1. C6H2B2Cl2Se4 in P-1: HSE06+D3(BJ) (remark: doubtful) hole mass (harmonic mean over directions) 2.832 m_e
2. Bi7SbTe12 in Pm: r²SCAN+rVV10 hole mass (harmonic mean over directions) 0.365 m_e
3. Au2Ba4AsP in #10: GGA-PBEsol (remark: doubtful) hole mass (harmonic mean over directions) 0.772 m_e
4. GaInSSe, ultrathin sheet, +0.75% biaxial strain in its plane: GLLB-SC hole mass (harmonic mean over directions) 0.678 m_e
5. C5H12Cl2N2Pd in P212121, at 4.5 GPa: r²SCAN (remark: doubtful) hole mass (harmonic mean over directions) 5.468 m_e
6. Na3CrBr6 in P-31c: r²SCAN (remark: doubtful) hole mass (harmonic mean over directions) 3.956 m_e
7. BAl3As2P2 in #6: DFT-LDA (remark: doubtful) hole mass (harmonic mean over directions) 0.426 m_e
8. GeZr3SnO10 in #160: GGA-PBEsol hole mass (harmonic mean over directions) 2.136 m_e